Calculated properties

compound; space group; functional; bulk modulus B [GPa]
PtPd3; Cmmm; EAM (force field); 240